DFT-HSE06 gives an Al-site vacancy in InAl₄Sb₅ (Imm2) (crystallographic site 4d, (x, y, z) = (0, 0.4, 1.0)) (remark: further charges may be stable) a trap level E_t − E_v (+1/-1) of 0.65 eV and a trap depth E_c − E_t (+1/-1) of 0.95 eV.
DFT-HSE06 gives a F-site vacancy in Ag₂PO₃F (C2/c) a trap level E_t − E_v (+1/0) of 1.72 eV, a trap depth E_c − E_t (+1/0) of 0.96 eV, a trap level E_t − E_v (0/-1) of 1.73 eV and a trap depth E_c − E_t (0/-1) of 0.95 eV.
PBE0 predicts that the Al–Zr complex (Al_La–Zr_La) in A-type La₂O₃ (remark: the host may rearrange around Al_La–Zr_La(+2)) has a trap level E_t − E_v (+2/+1) of 0.93 eV.
r2SCAN+rVV10 with HSE06 band edges predicts that La on the Sr site in Sr₂MgSb₂ (Cmc2₁) (on the 4a site, fractional coordinates 0, 0.03, 0) has a trap level E_t − E_v (+1/0) of 1.34 eV and a trap depth E_c − E_t (+1/0) of 0.02 eV.